Computed values

Within hybrid DFT (HSE06), AgKC$_{2}$ [P4$_{2}$/mmc] is found to have a computed direct band gap of 3.819 eV.
Within B3PW91, ordered Cs$_{1.5}$Rb$_{0.5}$NaP [P3m1] is found to have a computed direct band gap of 1.404 eV.